Q: What does r²SCAN give for a $\mathrm{Ga_{In}}$ center in Ni$_3$InSn$_2$ [P6/mmm, no. 191] (1 in 6)?
A: The DOS near E$_F$ (about ±0.4 eV) is 0.413 states/eV per atom.

Task: estimate the r2SCAN+D3(BJ)-ATM+SOC result for a neutral $\mathrm{Va_{Zr}}$ center in ZrNbSb [Pnma, no. 62] (24-atom cell).
Answer: DOS near E$_F$ (about ±0.4 eV) 0.432 states/eV per atom

Task: estimate the r2SCAN-L result for Mg4IrCu [I422].
Answer: DOS near E$_F$ (about ±0.4 eV) 0.291 states/eV per atom

Q: What does GGA-PBEsol give for Mn3Pt5 [P2/m]?
A: The DOS near E$_F$ (about ±0.4 eV) is 0.681 states/eV per atom and the max. atomic spin moment m$_s$ is 3.619 Bohr magnetons.

Task: estimate the optB88-vdW result for CaMg$_2$Cu$_2$ [I4/mmm, no. 139].
Answer: DOS near E$_F$ (about ±0.4 eV) 0.462 states/eV per atom

Q: What does rev-vdW-DF2 give for a neutral $\mathrm{Al_{As}}$ center in Ti$_6$AlAs$_2$ [P31m, no. 157] (27-atom cell)?
A: The DOS near E$_F$ (about ±0.4 eV) is 0.826 states/eV per atom.

Task: estimate the r2SCAN+SOC result for Al$_5$N$_4$As [Cm, no. 8].
Answer: DOS near E$_F$ (about ±0.4 eV) 0.093 states/eV per atom

Q: What does rev-vdW-DF2 give for a $\mathrm{Pb_{Nb}}$ center in D022 NbPd$_3$ [I4/mmm, no. 139] (1 in 9)?
A: The DOS near E$_F$ (about ±0.4 eV) is 0.512 states/eV per atom.

Q: What does r2SCAN+SOC give for a $\mathrm{Cu_{Au}}$ center (next to 12 Au) in NiAu$_3$ [P4/mmm, no. 123] (1 in 24)?
A: The DOS near E$_F$ (about ±0.4 eV) is 0.829 states/eV per atom.

Task: estimate the GGA-PBEsol result for a neutral $\mathrm{Pb_{Zr}}$ center (5-fold site) in Zr$_5$Pb$_3$ [P6$_3$/mcm, no. 193] (32-atom cell).
Answer: DOS near E$_F$ (about ±0.4 eV) 0.742 states/eV per atom

Task: estimate the LDA result for a $\mathrm{Mg_{In}}$ center (site 3 of 3) in In$_3$N$_2$P [Cmc2$_1$, no. 36] (1 in 12).
Answer: DOS near E$_F$ (about ±0.4 eV) 0.107 states/eV per atom

Q: What does GGA-PBEsol give for a neutral $\mathrm{Ag_{i}}$ center in Ag$_6$TeO$_8$ [R$\bar{3}$, no. 148] (30-atom cell)?
A: The DOS near E$_F$ (about ±0.4 eV) is 0.347 states/eV per atom.

Q: What does HSE give for a $\mathrm{Ni_{Al}}$ center in L12 titanium trialuminide [Pm$\bar{3}$m, no. 221] (1 in 24)?
A: The DOS near E$_F$ (about ±0.4 eV) is 0.370 states/eV per atom.

Q: What does r²SCAN give for a neutral $\mathrm{Va_{C}}$ center in Ge$_3$Si$_2$C [P3m1, no. 156] (24-atom cell)?
A: The DOS near E$_F$ (about ±0.4 eV) is 0.175 states/eV per atom.

Q: What does GGA-PBEsol give for a neutral $\mathrm{Va_{Sr}}$ center (9-fold site) in Sr$_5$Ge$_2$Sb [Fmmm, no. 69] (32-atom cell)?
A: The DOS near E$_F$ (about ±0.4 eV) is 0.407 states/eV per atom.

Task: estimate the r2SCAN+D3(BJ) result for a $\mathrm{Sn_{V}}$ center (site 2 of 2) in Zr$_3$V$_3$C [Fd$\bar{3}$m, no. 227] (1 in 12).
Answer: DOS near E$_F$ (about ±0.4 eV) 1.129 states/eV per atom